DFT results

When substitutional Y (Y_Rh) in rhodium is calculated with RPBE (remark: the same calculation in PBEsol missed its lab check), the isotropic principal value of the elastic dipole (positive if it expands the crystal) is 15.2 eV.
When a 5-layer stack of BN in Ab Ba Ac Ca Ac stacking (sites lettered from the bottom, anions in capitals) is calculated with DFT-LDA (remark: not checked against measurements), the spacing between the facing atomic planes of layers 1 and 2 (from the bottom) is 3.247 Å, the spacing between the facing atomic planes of layers 2 and 3 (from the bottom) is 3.228 Å, the spacing between the facing atomic planes of layers 3 and 4 (from the bottom) is 3.253 Å and the spacing between the facing atomic planes of layers 4 and 5 (from the bottom) is 3.246 Å.
We ran ωB97M-V/SMD//B3LYP-D4 on the fourth transition state in the aqueous cleavage of the Ge-O bond of GeCl3-OGeH3 (a cluster model of GeO2) by acid hydrolysis with H3O⁺ (3 further explicit waters, etchant at 1 mol/L, associative path; at this point: Ge-O breaks) and found that its Ge-O Wiberg bond order (bond to the leaving group) is 0.15, its intrinsic atomic orbital charge on the central Ge is 1.25 e and its intrinsic atomic orbital charge on the leaving O is -0.83 e.
When an Al monovacancy (V_Al) in alpha-alumina (R-3c, rhombohedral) (net spin 2 μB at charge +1 and 3 μB at charge 0, in a metastable form at charge +1) is calculated with DD-r2SCAN (remark: may be a broken-symmetry spin state; the spin is unsure; the carrier changes its orbital on the way; from an extrapolated curve; such barriers missed their lab check, and real ones can be far lower), the classical capture barrier from the configuration-coordinate curves (hole capture at charge 0) is 0.04 eV.
We ran detailed balance with unit sticking on optB88-vdW//rev-vdW-DF2 on HI* on mixed Ru/Si-terminated RuSi(110) (CsCl structure) (remark: the same calculation in rev-vdW-DF2 missed its lab check on binding energies) and found that its log10 of the desorption rate constant in s⁻¹ (200 °C) is 9.4, its log10 of the desorption rate constant in s⁻¹ (300 °C) is 10.3 and its log10 of the desorption rate constant in s⁻¹ (400 °C) is 10.9.
When an O atom (bonded to 1 Ga and 2 Zn; 3.67 Å from the defect) at interstitial H (charge -1; as a hydroxyl; nearest metals Zn at 2.5 Å, In at 2.9 Å, Ga at 3.3 Å, Ga at 3.4 Å and Zn at 3.6 Å) in low-density non-crystalline InGaZnO4 (mass density 4.75 g/cm³) is calculated with r²SCAN (remark: such values missed their lab check; a learned potential made the glass; it may ionize in a larger cell; metals trap two of the electrons, and in HSE06 such forms are almost never as stable as charge +1), the quadrupole coupling C_Q of ¹⁷O is 4.49 MHz and the field-gradient asymmetry η is 0.55.
We ran ωB97M-V/SMD//B3LYP-D4 with no outer waters on the aqueous equilibrium [Zn(H2O)6]²⁺ + C4H4O5²⁻ ⇌ [Zn(C4H4O5)(H2O)5] + H2O (ligand, in any protonation state: L-malate) (remark: this method missed its lab check; the method's mean absolute error on like measurements is 8.1 log units) and found that its log10 of the binding constant at 25 °C is 11.0 and its standard Gibbs energy of reaction at 25 °C is -62.7 kJ/mol.
We ran LC-ωPBE-D3(BJ)/SMD//B3LYP-D4 with no outer waters on the binding of C6H6O2 to [WO4]²⁻ in water to give [WO3(C6H4O2)(H2O)]²⁻ (ligand, in any protonation state: catecholate) (remark: not checked against measurements, and ωB97M-V/SMD's mean absolute error on binding constants is 8.1 log units) and found that its log10 of the equilibrium constant at 25 °C is 1.7.